DFT results

Si(100)-2×1 surface saturated with H–Si–Si–OH dimers, all oriented the same way within a row, surface Si atom (bonded to H and 2 Si, and to C of the adsorbate; 1.4 Å below the adsorbate-free surface's top heavy atom) beside reacted EtCOOH (inserted into a surface Si-Si bond), surface coverage 0.85 nm⁻²
functional: PBEsol ΔSCF on r2SCAN+rVV10 geometries
remark: other products may be lower
Si 2p3/2 binding energy (referenced to the vacuum level of the adsorbate-free surface, calibrated to one measured line): 104.11 eV
Si 2p3/2 binding energy shift relative to the substrate peak: 0.40 eV

dried a-SiO2 slab with a free OH coverage of 1.4 nm⁻² and strained Si exposed at the surface, surface Si atom (bonded to 3 O, and to N of the adsorbate; 1.5 Å below the adsorbate-free surface's top heavy atom) beside reacted Zr(NEtMe)4 (split into C9H24N3Zr (on O and Si) and C3H8N (on Si)), surface coverage 0.69 nm⁻²
functional: PBEsol ΔSCF on r2SCAN+rVV10 geometries
remark: its lab check passed, but had no case like this; one small patch, and a learned potential made the glass; the surface is metastable, as it has a lower form; other products may be lower
Si 2p3/2 binding energy (referenced to the vacuum level of the adsorbate-free surface, calibrated to one measured line): 108.53 eV
Si 2p3/2 binding energy shift relative to the substrate peak: -0.04 eV